DFT results

compound; system; theory; remark; transition level above valence band of amorphous Hf0.5Zr0.5O2 (+2/0) [eV]; transition level below conduction band of amorphous Hf0.5Zr0.5O2 (+2/0) [eV]; transition level above valence band of amorphous SiO2 (+2/0) [eV]; transition level below conduction band of amorphous SiO2 (+2/0) [eV]
an O vacancy near the interface of amorphous Hf0.5Zr0.5O2 on amorphous SiO2; 2.7 Å into the amorphous Hf0.5Zr0.5O2 from interface 1, at a site bonded to 2 Hf + 1 Zr; hybrid DFT (HSE06); "one site in one model; the glass itself may hold the carrier; includes a wider rearrangement of the stack; not converged with the cell's size; a lower structure may be missing; this method missed its lab check"; 4.53; 0.78; 5.26; 2.21